DFT results

formula; space group; case; theory; remark; result
BaSrTiS₄; P2₁/m, monoclinic; point defect Vac_Ti; r2SCAN+rVV10 with HSE06 band edges; further charges may be stable; "E(0/2+) - E_VBM 1.56 eV; E_CBM - E(0/2+) 1.57 eV; E(2-/0) - E_VBM 1.68 eV; E_CBM - E(2-/0) 1.45 eV; E(4-/2-) - E_VBM 2.57 eV; E_CBM - E(4-/2-) 0.56 eV"
Sr₂SnS₄; Ama2, orthorhombic; point defect Sn_S, Wyck. 8c, x/a = 0.05, y/b = 0.27, z/c = 0.16; r2SCAN+rVV10 with HSE06 band edges; -; "E(2+/3+) - E_VBM 0.57 eV; E_CBM - E(2+/3+) 3.04 eV; E(0/2+) - E_VBM 2.16 eV; E_CBM - E(0/2+) 1.45 eV; E(-/0) - E_VBM 2.50 eV; E_CBM - E(-/0) 1.10 eV"